gallium mononitride, Ca substituting for Ga paired with a H interstitial, charge +1, spin 1/2, about C1 symmetry, nucleus: Ga with 4 N at 1.92 to 1.96 Å, 1.96 Å from the atom with the most spin by DD-PBE0 on HSE06 geometries (remark: the isotropic part lacks core polarization) => gallium-69 contact hyperfine constant -101 MHz, anisotropic part (A∥ − a_iso)/2 of the ⁶⁹Ga hyperfine interaction 2.45 MHz